Computed values

At the r²SCAN level, the (100) HgZn4S4Se surface (Imm2, orthorhombic) (slab thickness = 7.8 Å) shows a conduction band minimum below the vacuum level of 4.05 eV.
At the GGA-PBEsol level, Cl substituting for I (site 1 of 2) in a sheet of ZrI2 (1 in 24) shows a conduction band minimum below the vacuum level of 3.69 eV.
At the r2SCAN+rVV10 level, a sheet of WSeTe (Pmmn) (1 layer) shows a conduction band minimum below the vacuum level of 3.70 eV.
At the HLE17 level, the (100) AlB2PAs2 surface (Imm2, orthorhombic) (slab thickness = 5.3 Å) shows a conduction band minimum below the vacuum level of 6.27 eV.